| compound | symmetry | theory | remark | ΔHf [eV/atom] |
|---|---|---|---|---|
| orthorhombic Ti₅C₄N | Immm, no. 71 | DFT (PBEsol) | - | -1.13 |
| monoclinic SrGe₂I₆ | C2/m, no. 12 | MS2 | doubtful: it includes the strain energy of another functional's geometry | -0.89 |
| orthorhombic SnCu₂GeO₆ | Pmm2, no. 25 | r2SCAN+D3(BJ) | - | -1.22 |
| triclinic Y₅LaSbAs₅ | P1, no. 1 | WC | doubtful: it includes the strain energy of another functional's geometry | -1.54 |
| monoclinic Zr₄Hf₄CN | C2/m, no. 12 | r2SCAN meta-GGA | - | -0.63 |
| monoclinic TiHf₂Te₆ | C2/m, no. 12 | HSE06+D3(BJ) | doubtful: it includes the strain energy of another functional's geometry | -0.88 |
| hexagonal Cr₆ZrGe₆ | P6/mmm, no. 191 | HSE06 hybrid DFT | doubtful: it includes the strain energy of another functional's geometry | 0.24 |
| orthorhombic Mn₂SeSO₈ | Amm2, no. 38 | DFT (PBEsol) | - | -1.23 |
| hexagonal Al₃Co₂RhHf₃ | P6̄2m, no. 189 | SevenNet-0 (machine-learned potential) | - | -0.68 |
| V6CuP | P3 | HSE06 hybrid DFT | doubtful: it includes the strain energy of another functional's geometry | -0.33 |
| rhombohedral AuCs₅P₂ | R3̄m, no. 166 | DFT-LDA | doubtful: it includes the strain energy of another functional's geometry | -0.40 |
| tetragonal Cu₃Ag₄ | I4/mmm, no. 139 | r2SCAN meta-GGA | - | 0.05 |